crystal & symmetry & functional & result \\
\hline
AgScTeSe & P3m1, no. 156 & r²SCAN+rVV10 & incompressibility 65 GPa \\
Na2SrMg2Ge2 & R-3m & HSE06+D3 & magnetic moment 0.00 μ_B/atom \\